Formula & Space group & Theory & Result \\
\hline
TlHgAsS3 & Cmce & r2SCAN+rVV10 & r.m.s. amplitude of vibration of arsenic parallel to the a axis at 298 K 0.145 Å; rms displacement of As along the b axis at 298 K 0.131 Å; As c-axis RMS displacement at 298 K 0.125 Å; r.m.s. amplitude of vibration of sulfur parallel to the a axis at 298 K 0.132 Å; rms displacement of S along the b axis at 298 K 0.152 Å; S c-axis RMS displacement at 298 K 0.134 Å \\
KLi$_3$Fe(C$_2$O$_4$)$_3$ & C2/c & r2SCAN+U & r.m.s. amplitude of vibration of oxygen parallel to the a axis at 298 K 0.149 Å; rms displacement of O along the b axis at 298 K 0.147 Å; O c-axis RMS displacement at 298 K 0.147 Å \\